crystal; system; functional; remark; result
monoclinic TaAs2(10-1)/tetragonal BaAu2O4(112) Schottky contact; -; r2SCAN+rVV10 with HSE06 band edges; this method failed a lab check: a barrier's change between two metals on one substrate; "electron barrier 1.57 eV; hole barrier 1.43 eV"
TaC(100) contact to 1L HfS2; -; r2SCAN+rVV10; -; "unrelaxed work of separation 1.073 J/m²; spacing 2.715 Å; work function of the contact 3.682 eV; change of vacuum level on adding the sheet 1.337 eV"
antimony occupying the nitrogen site at the boundary between the In0.25Ga0.75N layer and the underlying GaN(0001); sheet concentration of 2.85×10¹⁴ atoms/cm²; DFT (r2SCAN); -; "energy relative to the main interface site (in place of N, in the interior of GaN) 0.64 eV; energy relative to the main interface site (in place of N, in the sixth atomic layer of GaN) 0.63 eV; energy relative to the main interface site (in place of N, in the fourth atomic layer of GaN) 0.60 eV; energy relative to the main interface site (in place of N, in the second atomic layer of GaN) 0.48 eV; energy relative to the main interface site (in place of N, in the first atomic layer of In0.25Ga0.75N) 0.00 eV; energy relative to the main interface site (in place of N, in the interior of In0.25Ga0.75N) 0.14 eV"
tetragonal MoSi2(001)/tetragonal Ba2ZnN2(001); -; r2SCAN+rVV10; -; "shortest distance across 3.26 Å; interface dipole 2.89 eV"
tetragonal Sr3SiO5(101)/orthorhombic Ag2GeS3(100); -; r2SCAN+rVV10; -; "work of separation 0.70 J/m²; shortest distance across 2.16 Å; interface dipole -1.04 eV"
orthorhombic In4Te3(010)/tetragonal HgCdTe2(100) [zincblende (110)] interface; -; r2SCAN+rVV10 with HSE06 band edges; -; "valence offset (film less substrate) 0.23 eV; conduction offset (film less substrate) 0.27 eV"
P21/c Ag2SiS3(001) on P42/mnm Bi2MgO6(100); -; r2SCAN+rVV10 with HSE06 band edges; -; "valence offset (film less substrate) 1.48 eV; conduction offset (film less substrate) 2.92 eV"
Nb0.7Ba0.3O2.05/Ge insulator-semiconductor interface; -; r2SCAN with hybrid band edges; "a learned potential made the glass; this method failed its lab check"; "electron barrier 1.734 eV; hole barrier 3.314 eV"
C11b TaNi2(001)/monoclinic B4C(010) Schottky contact; -; r2SCAN+rVV10 with HSE06 band edges; this method failed a lab check: a barrier's change between two metals on one substrate; "electron barrier 2.25 eV; hole barrier 1.53 eV"
hexagonal PdTe(10-10)/hexagonal BaAgP(10-10) Schottky contact; -; r2SCAN+rVV10 with HSE06 band edges; this method failed a lab check: a barrier's change between two metals on one substrate; "electron barrier 0.84 eV; hole barrier -0.11 eV"
ZnTe(001)/ErAs interface; -; r2SCAN with HSE06 band edges; "this method failed a lab check: a barrier's change between two contacts on one III–V crystal; this method failed a lab check: a barrier's change between two nitrides or other such compounds on Si or Ge; 4f levels left out"; "electron barrier 0.85 eV; hole barrier 1.11 eV"
Fddd Sc2Se3(001) on Fddd InOF(100); -; r2SCAN+rVV10 with HSE06 band edges; -; "valence offset (film less substrate) 3.25 eV; conduction offset (film less substrate) 1.36 eV"
Os(0001) on MgTiO3(10−14) (ilmenite structure); -; r2SCAN+rVV10; this method failed a lab check: a work of adhesion's change between two substrates; "work of separation 1.50 J/m²; work of adhesion (at most twice the metal's surface energy) 1.50 J/m²; contact angle 126 degrees"
AlGaN2(10-10)/TiC interface; -; r2SCAN with HSE06 band edges; this method failed its lab check; "electron barrier 1.44 eV; hole barrier 2.74 eV"
trirutile-type Bi2MgO6(101)/wurtzite-derived Zn2PN3(100); -; r2SCAN+rVV10; -; "work of separation 2.19 J/m²; shortest distance across 1.87 Å; interface dipole 1.01 eV"
MgIn on Si(110); -; DFT (r2SCAN); -; interface energy 0.72 J/m²
orthorhombic MoO3(100)/cubic GaAs(110); -; r2SCAN+rVV10; -; "work of separation 0.41 J/m²; shortest distance across 2.01 Å; interface dipole 1.23 eV"
W on AlAs(110); -; r2SCAN with HSE06 band edges; "this method failed a lab check: a barrier's change between two contacts on one III–V crystal; this method failed a lab check: a barrier's change between two nitrides or other such compounds on Si or Ge"; "electron barrier 0.58 eV; hole barrier 1.42 eV"
DyLaO3/1L MoS2 insulator-semiconductor interface; -; dielectric-dependent PBE0; "a learned potential made the glass; this method failed its lab check; 4f levels left out"; calculated insulator gap 5.279 eV
Tl(0001)/Ti-terminated PbTiO3(100) (tetragonal perovskite type); -; r2SCAN+rVV10; this method failed a lab check: a work of adhesion's change between two substrates; "work of separation 0.63 J/m²; work of adhesion (at most twice the metal's surface energy) 0.63 J/m²; contact angle 70 degrees"
tetragonal MnPd(101)/wurtzite-derived Mg2PN3(100); -; r2SCAN+rVV10; -; "shortest distance across 2.08 Å; interface dipole 2.15 eV"
hexagonal NbSi2(10-10)/rhombohedral CdCl2(0001); -; r2SCAN+rVV10; this method failed a lab check: work of separation; work of separation 0.66 J/m²
Li as an interstitial at the interface of Si0.5Ge0.5 on Ge(001); 1.55×10¹⁴ per cm²; DFT (r2SCAN); the alloy is an ordered stand-in; "segregation energy (from the interior of Ge) -0.07 eV; segregation energy (from the interior of Si0.5Ge0.5) 0.11 eV; partition energy (inside Si0.5Ge0.5 less inside Ge) -0.18 eV"
3C-SiC(110)/MgB2 interface; -; DFT (r2SCAN); -; interface energy 2.64 J/m²
tetragonal ZnGeAs2(110)/tetragonal ZnSnP2(110) interface; -; r2SCAN+rVV10; not checked against measurements; "valence offset (film less substrate) 0.36 eV; conduction offset (film less substrate) -0.33 eV"
crystalline Nb3YN4 on amorphous ZrO2 with 4.5 O/nm² between them; -; DFT (r2SCAN); a learned potential made the glass; work function of the parted electrode 5.118 eV
tetragonal LaOCl(001)/monoclinic SrBi2O4(100); -; r2SCAN+rVV10; -; "work of separation 0.23 J/m²; shortest distance across 3.49 Å; interface dipole 0.24 eV"
C2/c Cu6Sn5(001) on F-43m LuNiSb(110); -; r2SCAN+rVV10 with HSE06 band edges; this method failed a lab check: a barrier's change between two metals on one substrate; "electron barrier 0.37 eV; hole barrier -0.02 eV"
amorphous Hf0.9Sm0.1O1.95 on 4H-SiC; -; r2SCAN with hybrid band edges; "a learned potential made the glass; 4f levels left out"; hole barrier 2.126 eV
film of crystalline Ti3HfN4 on HfSiO4; -; DFT (r2SCAN); "a learned potential made the glass; this method failed its lab check"; effective work function 3.887 eV
MoNi3 on InGaP2(001); -; DFT (r2SCAN); -; interface energy 0.14 J/m²
GdB6 on 6H-SiC(000-1); -; DFT (r2SCAN); -; interface energy 2.27 J/m²